Computed values

- MgCdZn2Te4 (P-4m2): PBE+D3 average volume per atom 31.0 Å3/atom